Relaxed structures from a DFT study of interstitial Zn at the Ga core of the 30° Shockley partial in GaSb (F-43m)

They can include metastable forms and reference structures, such as a clean host or a free molecule. Learned potentials proposed many of the starting structures, and made any amorphous part.

The defect in the perfect supercell (Ga288Sb288Zn), relaxed in r2SCAN:
577
Lattice="22.5373 -21.2484 0 22.5373 21.2484 0 0 0 17.3492" pbc="T T T"
Sb 22.536 -18.591 0
Ga 25.04 -17.708 0
Sb 25.037 -15.052 0.001
Sb 17.528 -15.047 0
Ga 20.032 -14.163 0
Ga 27.54 -14.168 0.001
Sb 12.521 -11.507 -0.001
Sb 20.03 -11.508 -0.001
Sb 27.526 -11.512 0.006
Ga 15.024 -10.622 -0.001
Ga 22.534 -10.624 -0.001
Ga 30.022 -10.627 0.009
Sb 15.024 -7.966 -0.001
Sb 22.536 -7.969 -0.001
Sb 30.038 -7.97 0.004
Ga 10.017 -7.081 -0.001
Ga 17.528 -7.082 -0.001
Ga 25.039 -7.083 0
Ga 32.536 -7.069 0.016
Sb 10.017 -4.426 -0.001
Sb 17.529 -4.426 -0.001
Sb 25.041 -4.427 -0.001
Sb 32.553 -4.414 0.004
Sb 40.07 -4.415 -0.001
Ga 5.008 -3.542 -0.001
Ga 12.521 -3.54 -0.001
Ga 20.034 -3.542 -0.001
Ga 27.545 -3.541 0
Ga 35.053 -3.513 0.009
Sb 5.007 -0.887 -0.001
Sb 12.521 -0.885 -0.001
Sb 20.035 -0.887 -0.001
Sb 27.546 -0.886 0
Sb 35.054 -0.865 0.006
Sb 42.572 -0.879 0
Ga 0.002 0.003 0
Ga 7.511 -0.003 -0.001
Ga 15.025 -0.001 -0.001
Ga 22.538 0 -0.001
Ga 30.049 0.002 0.001
Ga 37.563 0.008 0.001
Sb 7.508 2.652 -0.001
Sb 15.026 2.654 -0.001
Sb 22.539 2.655 0
Sb 30.05 2.658 0
Sb 37.562 2.663 0.001
Ga 10.012 3.536 -0.001
Ga 17.532 3.535 0.002
Ga 25.043 3.541 0
Ga 32.553 3.546 0
Ga 40.066 3.546 0
Sb 17.534 6.189 0.007
Sb 25.044 6.197 0
Sb 32.554 6.201 -0.001
Ga 12.517 7.062 0.005
Ga 20.037 7.081 0.002
Ga 27.547 7.084 0
Ga 35.058 7.086 0
Sb 12.507 9.722 0.021
Sb 20.044 9.738 0.007
Sb 27.549 9.74 -0.001
Ga 22.546 10.625 0.003
Ga 30.051 10.627 -0.001
Sb 15.039 13.3 0.022
Sb 22.541 13.28 0
Sb 30.051 13.282 -0.001
Ga 17.55 14.178 0.006
Ga 25.044 14.166 -0.001
Sb 25.042 16.822 0
Ga 20.037 17.714 -0.001
Ga 15.056 10.604 0.054
Ga 21.283 -17.706 2.169
Sb 21.282 -15.051 2.169
Sb 28.795 -15.052 2.168
Ga 16.276 -14.162 2.168
Ga 23.785 -14.166 2.169
Sb 16.275 -11.507 2.168
Sb 23.778 -11.511 2.171
Sb 31.289 -11.51 2.171
Ga 11.269 -10.622 2.167
Ga 18.778 -10.623 2.168
Ga 26.279 -10.625 2.174
Ga 33.792 -10.623 2.186
Sb 11.269 -7.967 2.168
Sb 18.78 -7.967 2.168
Sb 26.287 -7.969 2.171
Sb 33.804 -7.966 2.172
Ga 13.772 -7.081 2.168
Ga 21.284 -7.084 2.167
Ga 28.79 -7.083 2.173
Ga 36.306 -7.069 2.186
Sb 6.261 -4.426 2.168
Sb 13.773 -4.426 2.168
Sb 21.286 -4.429 2.167
Sb 28.796 -4.426 2.17
Sb 36.306 -4.414 2.171
Ga 8.765 -3.541 2.168
Ga 16.277 -3.542 2.167
Ga 23.789 -3.542 2.168
Ga 31.299 -3.535 2.172
Ga 38.814 -3.537 2.169
Sb 1.252 -0.885 2.169
Sb 8.765 -0.886 2.168
Sb 16.278 -0.887 2.167
Sb 23.79 -0.886 2.168
Sb 31.3 -0.879 2.171
Sb 38.814 -0.881 2.169
Ga 3.756 0 2.168
Ga 11.269 0 2.168
Ga 18.783 -0.005 2.168
Ga 26.294 0 2.168
Ga 33.801 0.013 2.174
Ga 41.318 0.003 2.169
Sb 18.785 2.65 2.17
Sb 3.755 2.655 2.169
Sb 11.269 2.655 2.167
Sb 26.295 2.655 2.168
Sb 33.803 2.667 2.172
Sb 41.317 2.658 2.169
Ga 6.259 3.54 2.168
Ga 13.776 3.535 2.17
Ga 21.288 3.539 2.169
Ga 28.798 3.543 2.168
Ga 36.309 3.546 2.17
Sb 13.779 6.19 2.174
Sb 21.289 6.195 2.17
Sb 28.799 6.198 2.168
Sb 36.309 6.201 2.169
Ga 8.761 7.082 2.168
Ga 16.288 7.062 2.184
Ga 23.793 7.082 2.169
Ga 31.302 7.086 2.168
Sb 16.317 9.712 2.223
Sb 23.797 9.738 2.171
Sb 31.304 9.741 2.167
Ga 18.806 10.622 2.185
Ga 26.299 10.625 2.169
Sb 18.791 13.278 2.175
Sb 26.296 13.281 2.168
Ga 21.293 14.166 2.171
Ga 28.799 14.167 2.168
Sb 21.287 16.822 2.168
Ga 23.79 17.708 2.168
Sb 22.535 -18.592 4.337
Ga 25.039 -17.707 4.337
Sb 25.039 -15.052 4.337
Sb 17.527 -15.049 4.337
Ga 20.03 -14.164 4.337
Ga 27.543 -14.166 4.337
Sb 12.52 -11.507 4.337
Sb 20.026 -11.509 4.338
Sb 27.538 -11.511 4.338
Ga 15.023 -10.622 4.336
Ga 22.529 -10.624 4.339
Ga 30.041 -10.624 4.34
Sb 15.024 -7.967 4.336
Sb 22.533 -7.969 4.337
Sb 30.047 -7.968 4.338
Ga 10.018 -7.082 4.337
Ga 17.527 -7.083 4.336
Ga 25.036 -7.083 4.338
Ga 32.551 -7.081 4.34
Sb 10.017 -4.426 4.337
Sb 17.529 -4.428 4.336
Sb 25.04 -4.427 4.337
Sb 32.552 -4.424 4.338
Sb 40.066 -4.426 4.337
Ga 5.009 -3.541 4.337
Ga 12.521 -3.541 4.337
Ga 20.034 -3.545 4.335
Ga 27.544 -3.541 4.338
Ga 35.055 -3.534 4.341
Sb 5.009 -0.885 4.337
Sb 12.521 -0.886 4.337
Sb 20.036 -0.891 4.335
Sb 27.545 -0.885 4.338
Sb 35.055 -0.878 4.339
Sb 42.57 -0.885 4.337
Ga -0.001 0 4.337
Ga 7.513 0 4.337
Ga 15.026 -0.004 4.337
Ga 22.538 -0.002 4.337
Ga 30.047 0.003 4.339
Ga 37.561 0.003 4.338
Sb 7.512 2.656 4.337
Sb 15.028 2.651 4.339
Sb 22.54 2.654 4.337
Sb 30.049 2.659 4.338
Sb 37.561 2.659 4.338
Ga 10.017 3.541 4.336
Ga 17.535 3.528 4.342
Ga 25.044 3.54 4.337
Ga 32.551 3.549 4.339
Ga 40.065 3.544 4.337
Sb 10.016 6.197 4.336
Sb 17.539 6.181 4.347
Sb 25.045 6.196 4.337
Sb 32.553 6.203 4.338
Ga 12.521 7.081 4.338
Ga 20.039 7.079 4.34
Ga 27.548 7.083 4.337
Ga 35.057 7.086 4.337
Sb 12.524 9.738 4.342
Sb 20.053 9.736 4.348
Sb 27.552 9.739 4.335
Ga 22.553 10.624 4.343
Ga 30.054 10.626 4.336
Sb 15.027 13.278 4.343
Sb 22.544 13.28 4.34
Sb 30.051 13.281 4.336
Ga 17.531 14.166 4.338
Ga 25.047 14.167 4.338
Sb 25.043 16.822 4.337
Ga 20.033 17.707 4.336
Ga 15.03 10.621 4.352
Ga 21.283 -17.706 6.505
Sb 21.283 -15.051 6.505
Sb 28.796 -15.052 6.505
Ga 16.275 -14.163 6.505
Ga 23.786 -14.166 6.505
Sb 16.273 -11.508 6.505
Sb 23.783 -11.51 6.505
Sb 31.3 -11.509 6.506
Ga 11.269 -10.622 6.505
Ga 18.775 -10.623 6.505
Ga 26.285 -10.624 6.505
Sb 11.269 -7.967 6.505
Sb 18.778 -7.967 6.505
Sb 26.29 -7.968 6.505
Sb 33.805 -7.968 6.507
Ga 13.772 -7.082 6.505
Ga 21.282 -7.083 6.505
Ga 28.795 -7.082 6.506
Ga 36.309 -7.082 6.507
Sb 6.262 -4.426 6.505
Sb 13.773 -4.427 6.505
Sb 21.285 -4.428 6.505
Sb 28.796 -4.427 6.506
Sb 36.309 -4.425 6.507
Ga 8.766 -3.541 6.505
Ga 16.277 -3.544 6.505
Ga 23.788 -3.542 6.506
Ga 31.299 -3.54 6.507
Ga 38.813 -3.541 6.506
Sb 1.252 -0.885 6.505
Sb 8.765 -0.885 6.505
Sb 16.279 -0.89 6.505
Sb 23.79 -0.886 6.506
Sb 31.3 -0.884 6.506
Sb 38.813 -0.884 6.506
Ga 3.756 0 6.505
Ga 11.269 0 6.505
Ga 18.785 -0.012 6.505
Ga 26.293 0 6.506
Ga 33.802 0.007 6.506
Ga 41.317 0.001 6.505
Sb 18.789 2.641 6.505
Sb 3.755 2.656 6.505
Sb 11.269 2.656 6.505
Sb 26.294 2.655 6.506
Sb 33.804 2.662 6.506
Sb 41.317 2.657 6.505
Ga 6.259 3.541 6.505
Ga 13.774 3.538 6.505
Ga 21.29 3.537 6.506
Ga 28.797 3.544 6.506
Ga 36.308 3.544 6.506
Sb 13.774 6.194 6.505
Sb 21.292 6.193 6.507
Sb 28.798 6.199 6.506
Sb 36.309 6.2 6.506
Ga 8.763 7.083 6.505
Ga 16.279 7.077 6.506
Ga 23.796 7.081 6.507
Ga 31.301 7.088 6.506
Sb 16.284 9.734 6.507
Sb 23.807 9.736 6.506
Sb 31.303 9.742 6.505
Ga 11.268 10.625 6.506
Ga 18.788 10.625 6.507
Ga 26.307 10.625 6.505
Sb 18.785 13.281 6.506
Sb 26.299 13.28 6.505
Ga 21.289 14.167 6.506
Ga 28.802 14.167 6.505
Sb 21.286 16.823 6.505
Ga 23.79 17.708 6.505
Sb 22.535 -18.592 8.674
Ga 25.04 -17.707 8.674
Sb 25.039 -15.052 8.673
Sb 17.527 -15.049 8.674
Ga 20.031 -14.164 8.673
Ga 27.543 -14.166 8.672
Sb 12.52 -11.507 8.675
Sb 20.027 -11.509 8.673
Sb 27.538 -11.51 8.672
Ga 15.023 -10.622 8.675
Ga 22.529 -10.624 8.671
Ga 30.041 -10.624 8.671
Sb 15.024 -7.967 8.674
Sb 22.534 -7.969 8.673
Sb 30.047 -7.968 8.674
Ga 10.018 -7.082 8.674
Ga 17.528 -7.082 8.675
Ga 25.037 -7.082 8.672
Ga 32.551 -7.081 8.675
Sb 10.017 -4.426 8.674
Sb 17.529 -4.427 8.674
Sb 25.04 -4.427 8.674
Sb 32.553 -4.424 8.675
Sb 40.066 -4.425 8.675
Ga 5.01 -3.541 8.674
Ga 12.521 -3.541 8.674
Ga 20.034 -3.545 8.675
Ga 27.544 -3.541 8.675
Ga 35.055 -3.534 8.672
Sb 5.009 -0.885 8.674
Sb 12.521 -0.886 8.674
Sb 20.036 -0.891 8.675
Sb 27.545 -0.886 8.675
Sb 35.055 -0.878 8.672
Sb 42.57 -0.884 8.674
Ga -0.001 0.001 8.674
Ga 7.513 0 8.674
Ga 15.026 -0.004 8.673
Ga 22.539 -0.002 8.675
Ga 30.047 0.003 8.673
Ga 37.561 0.003 8.673
Sb 7.512 2.656 8.674
Sb 15.028 2.651 8.672
Sb 22.54 2.654 8.675
Sb 30.049 2.659 8.674
Sb 37.561 2.659 8.674
Ga 10.017 3.541 8.674
Ga 17.535 3.528 8.668
Ga 25.044 3.54 8.676
Ga 32.551 3.549 8.672
Ga 40.065 3.544 8.674
Sb 10.016 6.197 8.674
Sb 17.539 6.181 8.666
Sb 25.045 6.196 8.676
Sb 32.553 6.203 8.674
Ga 12.521 7.081 8.673
Ga 20.039 7.08 8.674
Ga 27.548 7.083 8.675
Ga 35.057 7.086 8.674
Sb 12.524 9.737 8.67
Sb 20.053 9.736 8.666
Sb 27.552 9.739 8.676
Ga 15.029 10.622 8.662
Ga 22.553 10.624 8.669
Ga 30.054 10.626 8.675
Sb 15.028 13.278 8.671
Sb 22.544 13.28 8.672
Sb 30.052 13.281 8.675
Ga 17.532 14.167 8.674
Ga 25.047 14.167 8.673
Sb 25.043 16.822 8.674
Ga 20.034 17.708 8.674
Ga 21.284 -17.706 10.842
Sb 21.282 -15.05 10.842
Sb 28.795 -15.052 10.841
Ga 16.276 -14.162 10.842
Ga 23.786 -14.166 10.841
Sb 16.275 -11.507 10.843
Sb 23.779 -11.51 10.839
Sb 31.289 -11.51 10.841
Ga 11.27 -10.622 10.844
Ga 18.779 -10.622 10.843
Ga 26.28 -10.624 10.836
Ga 33.791 -10.623 10.825
Sb 11.269 -7.967 10.843
Sb 18.78 -7.967 10.843
Sb 26.287 -7.968 10.84
Sb 33.804 -7.966 10.842
Ga 13.772 -7.081 10.843
Ga 21.284 -7.083 10.843
Ga 28.791 -7.083 10.84
Ga 36.305 -7.068 10.826
Sb 6.261 -4.426 10.842
Sb 13.773 -4.426 10.843
Sb 21.286 -4.428 10.844
Sb 28.797 -4.426 10.843
Sb 36.307 -4.413 10.842
Ga 8.765 -3.541 10.842
Ga 16.277 -3.542 10.843
Ga 23.789 -3.542 10.843
Ga 31.299 -3.534 10.841
Ga 38.815 -3.537 10.842
Sb 1.253 -0.885 10.842
Sb 8.765 -0.886 10.842
Sb 16.278 -0.886 10.842
Sb 23.79 -0.886 10.844
Sb 31.3 -0.879 10.841
Sb 38.814 -0.881 10.842
Ga 3.756 0 10.842
Ga 11.269 0 10.842
Ga 18.783 -0.004 10.842
Ga 26.294 0 10.844
Ga 33.801 0.014 10.837
Ga 41.318 0.003 10.842
Sb 3.755 2.656 10.842
Sb 11.269 2.655 10.842
Sb 18.785 2.65 10.841
Sb 26.295 2.655 10.844
Sb 33.804 2.667 10.84
Sb 41.317 2.659 10.842
Ga 6.259 3.54 10.842
Ga 13.776 3.535 10.84
Ga 21.288 3.539 10.843
Ga 28.798 3.543 10.844
Ga 36.309 3.546 10.842
Sb 13.779 6.19 10.837
Sb 21.289 6.195 10.843
Sb 28.799 6.198 10.844
Sb 36.31 6.202 10.843
Ga 8.761 7.082 10.841
Ga 16.288 7.062 10.828
Ga 23.793 7.082 10.844
Ga 31.302 7.086 10.844
Sb 16.317 9.712 10.79
Sb 23.797 9.738 10.842
Sb 31.304 9.741 10.844
Ga 18.806 10.622 10.829
Ga 26.299 10.625 10.842
Sb 18.791 13.279 10.838
Sb 26.296 13.281 10.843
Ga 21.293 14.166 10.841
Ga 28.799 14.167 10.843
Sb 21.287 16.823 10.842
Ga 23.791 17.708 10.842
Sb 22.536 -18.59 13.011
Ga 25.04 -17.707 13.01
Sb 25.037 -15.052 13.01
Sb 17.528 -15.047 13.011
Ga 20.032 -14.163 13.011
Ga 27.541 -14.167 13.009
Sb 12.521 -11.507 13.012
Sb 20.031 -11.508 13.011
Sb 27.526 -11.511 13.004
Ga 15.024 -10.621 13.011
Ga 22.534 -10.623 13.011
Ga 30.022 -10.627 13.002
Sb 15.025 -7.966 13.011
Sb 22.536 -7.968 13.011
Sb 30.039 -7.97 13.008
Ga 10.017 -7.081 13.011
Ga 17.529 -7.082 13.011
Ga 25.039 -7.082 13.011
Ga 32.538 -7.07 12.999
Sb 10.017 -4.426 13.011
Sb 17.529 -4.426 13.011
Sb 25.041 -4.427 13.012
Sb 32.554 -4.415 13.009
Sb 40.071 -4.413 13.013
Ga 5.009 -3.542 13.011
Ga 12.521 -3.54 13.011
Ga 20.034 -3.542 13.011
Ga 27.545 -3.541 13.012
Ga 35.053 -3.514 13.005
Sb 5.007 -0.887 13.011
Sb 12.521 -0.885 13.011
Sb 20.035 -0.887 13.011
Sb 27.546 -0.885 13.012
Sb 35.054 -0.865 13.005
Sb 42.573 -0.879 13.011
Ga 0.002 0.003 13.011
Ga 7.511 -0.003 13.011
Ga 15.026 -0.001 13.011
Ga 22.538 0 13.012
Ga 30.049 0.003 13.012
Ga 37.563 0.008 13.01
Sb 7.508 2.652 13.011
Sb 15.026 2.655 13.011
Sb 22.539 2.655 13.012
Sb 30.05 2.658 13.012
Sb 37.562 2.663 13.011
Ga 10.012 3.536 13.011
Ga 17.532 3.534 13.009
Ga 25.043 3.541 13.012
Ga 32.553 3.546 13.011
Ga 40.067 3.546 13.011
Sb 10.007 6.191 13.012
Sb 17.535 6.189 13.005
Sb 25.044 6.197 13.013
Sb 32.554 6.201 13.012
Ga 12.515 7.061 13.005
Ga 20.037 7.081 13.011
Ga 27.547 7.084 13.012
Ga 35.058 7.086 13.012
Sb 12.507 9.721 12.99
Sb 20.044 9.738 13.006
Sb 27.549 9.74 13.012
Ga 15.057 10.604 12.961
Ga 22.546 10.625 13.01
Ga 30.051 10.627 13.012
Sb 15.04 13.301 12.991
Sb 22.54 13.281 13.012
Sb 30.051 13.282 13.011
Ga 17.55 14.18 13.006
Ga 25.044 14.166 13.011
Sb 25.042 16.822 13.011
Ga 20.038 17.714 13.011
Ga 21.288 -17.701 15.18
Sb 28.782 -15.065 15.179
Sb 21.285 -15.047 15.18
Ga 16.277 -14.162 15.18
Ga 23.789 -14.164 15.18
Sb 16.276 -11.507 15.18
Sb 23.785 -11.509 15.18
Sb 31.229 -11.534 15.18
Ga 11.269 -10.622 15.18
Ga 18.779 -10.622 15.18
Ga 26.288 -10.623 15.18
Ga 33.742 -10.644 15.18
Sb 11.269 -7.966 15.18
Sb 18.78 -7.967 15.18
Sb 26.291 -7.967 15.18
Sb 33.778 -7.948 15.183
Ga 13.773 -7.081 15.18
Ga 21.284 -7.083 15.18
Ga 28.795 -7.082 15.18
Ga 36.309 -7.023 15.181
Sb 6.261 -4.426 15.18
Sb 13.773 -4.425 15.18
Sb 21.286 -4.427 15.18
Sb 28.798 -4.426 15.181
Sb 36.31 -4.355 15.181
Ga 8.765 -3.541 15.18
Ga 16.277 -3.541 15.18
Ga 23.789 -3.541 15.18
Ga 31.301 -3.537 15.18
Ga 38.824 -3.514 15.181
Sb 1.25 -0.887 15.18
Sb 8.764 -0.886 15.18
Sb 16.278 -0.885 15.179
Sb 23.79 -0.886 15.18
Sb 31.301 -0.881 15.181
Sb 38.822 -0.865 15.18
Ga 3.753 -0.005 15.18
Ga 11.269 0 15.18
Ga 18.782 -0.002 15.18
Ga 26.294 0 15.181
Ga 33.804 0.008 15.18
Ga 41.325 0.013 15.18
Sb 3.749 2.649 15.18
Sb 11.268 2.655 15.18
Sb 18.783 2.654 15.18
Sb 26.295 2.656 15.181
Sb 33.805 2.663 15.181
Sb 41.322 2.666 15.18
Ga 6.251 3.531 15.18
Ga 13.773 3.539 15.18
Ga 21.287 3.541 15.181
Ga 28.798 3.544 15.181
Ga 36.31 3.546 15.18
Sb 13.773 6.194 15.18
Sb 21.288 6.197 15.181
Sb 28.799 6.199 15.181
Sb 36.31 6.201 15.18
Ga 8.743 7.064 15.18
Ga 16.286 7.06 15.18
Ga 23.792 7.083 15.181
Ga 31.302 7.086 15.18
Sb 16.304 9.721 15.183
Sb 23.794 9.739 15.181
Sb 31.303 9.742 15.18
Ga 18.807 10.624 15.181
Ga 26.297 10.625 15.18
Zn 13.774 11.503 15.178
Sb 18.786 13.282 15.18
Sb 26.296 13.281 15.18
Ga 21.289 14.168 15.181
Ga 28.799 14.167 15.18
Sb 21.286 16.823 15.18
Ga 23.79 17.706 15.18
Sb 10.008 6.191 17.347
